PBEsol predicts that As2 Co1 Ru1 Sr1 in I-4m2, tetragonal has a bulk resistivity at room temperature of 40.7 uOhm cm.
PBEsol gives Al2 Cu1 Ni1 in P3m1, trigonal a bulk resistivity at room temperature of 7.9 uOhm cm.